formula, system, theory, remark, isotropic hyperfine constant a(²⁹Si) [MHz], silicon-29 dipolar hyperfine coupling constant (A∥ − A_iso)/2 [MHz]
elemental silicon, "N_{Si}–Au_{Si} complex, charge 0, spin 1, about C3v symmetry, nucleus: Si with 4 Si at 2.34 to 2.36 Å, 3.84 Å from the atom with the most spin, mean of 6 alike", PBEsol on HSE06 geometries, the ground state is unsure; the isotropic part lacks core polarization, -8.11, -2.02